DFT results

crystal & symmetry & theory & conduction-band effective mass along c [m_e] & electron effective mass m$_{e}$* along the a direction [m_e] & conduction-band effective mass along b [m_e] \\
\hline
SnOF$_{2}$ & #29 & r2SCAN+rVV10 & 0.37 & 0.39 & 0.67 \\